| Compound | Functional | net Bader charge of the adsorbate [e] | Δφ on adsorption at 1.35 nm² per adsorbate [eV] | Maximum harmonic vibrational wavenumber of the adsorbate [cm⁻¹] |
|---|---|---|---|---|
| cyclo[C(CH2CH2)CH(O)CHCHCHCH] adsorbed on Ru(10-15) | rev-vdW-DF2 | -1.03 | -0.54 | 3089 |